{"formula": "fluorinated (-111) facet of m-HfO2 carrying 18.3 F per nm²", "case": "recoil ejection of O from the surface, T = 0 K, cell area A = 1.31 nm², outward recoil ⊥ surface, O bound to 4 substrate Hf atoms, height −2.94 Å relative to the topmost atom", "xc": "r2SCAN", "mean d_O-Hf to the surface prior to the kick [Å]": 2.17, "initial Bader charge of the O recoil atom [e]": -1.32, "average net atomic charge (Bader) per Hf atom bonded to it before the recoil is applied [e]": 2.68}